Simulation summary

| Compound | Case | Method | Remark | Result |
|---|---|---|---|---|
| bare α-quartz SiO2(0001), closed by siloxane bridges | band of the antisymmetric C-H stretch of CH2 bonded to C and N (the higher in wavenumber of 2 such; one mode per cell) at the reacting site after the step Hf(NEtMe)4 → Hf(NEtMe)3* + NEtMe*, 1.4 nm² cell | r2SCAN+rVV10 | the product may have lower forms | bond length averaged over the stretching bonds 1.086 Å; axial component of the bond's Cartesian interatomic force constant 31.7 eV/Å² |
| Si(001)-2×1 surface without adsorbates | band of the Si-H stretch of SiH2 bonded to two Si (2 modes per cell) at the reacting site after the step Si2H6(g) → Si2H5* + H* (at the two atoms of one dimer (bare Si and bare Si)), 2.4 nm² cell | DFT (PBEsol) | the product may have lower forms | bond length averaged over the stretching bonds 1.502 Å |